| Crystal | System | Method | Remark | ΔE_tot w.r.t. the polar polymorph [meV per 5-atom cell] |
|---|---|---|---|---|
| monolayer In2Se3 with the α-In2Se3-type structure | at -4% biaxial strain, in a form with sixfold metals and the middle anion centred (AbCaB), on the polar form's lattice | DFT (LDA) | not checked against measurements | -96.74 |
| an α-In2Se3-type monolayer of In2S3 | at -2% biaxial strain, in a form that is polar, but stacked as AbBaC, on the polar form's lattice | DFT (PBEsol) | not checked against measurements | 8.95 |
| 2D Ga2Se3 monolayer of the α-In2Se3 structure type | at +2% biaxial strain, in a form with sixfold metals and the middle anion moved along a lattice vector, on the polar form's lattice | DFT (PBEsol) | not checked against measurements | 52.40 |
| 2D Ga2S3 monolayer of the α-In2Se3 structure type | at +4% biaxial strain, in a form with sixfold metals and the middle anion centred (AbCaB), on the polar form's lattice | DFT (PBEsol) | not checked against measurements | 521.28 |